Calculated properties

HSE06 (partly with r²SCAN force constants) + T-matrix and Boltzmann transport predicts that a Te substitutional on C in 3C-carborundum in F-43m (1E20 defects/cc, defect charge +2, free-carrier scattering off) (remark: the same calculation in r2SCAN missed its lab check on dopants that give free carriers; the defect's scattering is probably a little low) has a mean phonon-defect scattering rate (2 THz) of 1.9 ns⁻¹, a mean phonon-defect scattering rate (3 THz) of 27 ns⁻¹, a mean phonon-defect scattering rate (4 THz) of 690 ns⁻¹, a mean phonon-defect scattering rate (6 THz) of 86 ns⁻¹, a mean phonon-defect scattering rate (8 THz) of 120 ns⁻¹ and a mean phonon-defect scattering rate (12 THz) of 120 ns⁻¹.